DFT results

Task: estimate the r²SCAN result for Cs₂ZrO₃ [Cmcm].
Answer: optical dielectric constant calculated with r2SCAN 3.33

Task: estimate the r²SCAN+rVV10 result for BeIn₂Se₄ [I4̄].
Answer: atomic volume 25.1 Å³ per atom

Q: What does r²SCAN+rVV10 give for Gd₂Ni₃Si [R3̄m]?
A: The ρ_calc is 9.32 g/cm3, the decomposition energy ΔE_d (compound minus competing phases) is 55 meV/atom, the cohesive energy of the solid is 5.21 eV/atom and the density of states at the Fermi level is 0.59 per eV per atom.

Q: What does r²SCAN give for Zr3Ru3Ge2B [P-62m]?
A: The shear modulus is 112 GPa and the tensile modulus is 282 GPa.